Task: estimate the r²SCAN+rVV10 result for Hf4S5 in I4/m.
Answer: V/N 18.0 Å³/atom

Task: estimate the r²SCAN+rVV10 result for RuAs in Pnma.
Answer: V/N 15.1 Å³/atom

Task: estimate the r²SCAN+rVV10 result for PtScGe2As5 in P-1.
Answer: V/N 21.5 Å³/atom

Q: What does r²SCAN+rVV10 give for ScNiAg3Bi3 in Amm2?
A: The V/N is 22.5 Å³/atom.

Task: estimate the r²SCAN+rVV10 result for NiScSe in Pnma.
Answer: V/N 15.2 Å³/atom

Task: estimate the r²SCAN result for Mo26Si in Im-3m (spin polarisation off).
Answer: V/N 15.5 Å³/atom

Q: What does r²SCAN give for InNiCr2 in C2/m?
A: The V/N is 15.0 Å³/atom.

Q: What does r²SCAN+rVV10 give for VNb2S4 in Pmma?
A: The V/N is 17.5 Å³/atom.

Q: What does r²SCAN give for Mn3Zn2Ge5 in Cmcm?
A: The V/N is 17.3 Å³/atom.

Q: What does r²SCAN give for MnCoNi2Ge2 in P3m1?
A: The V/N is 12.1 Å³/atom.

Task: estimate the r²SCAN+U result for Cu4Si3O10 in I41/amd.
Answer: V/N 11.8 Å³/atom

Task: estimate the r²SCAN+rVV10 result for PtAg3SbTe4 in Pca2_1.
Answer: V/N 25.7 Å³/atom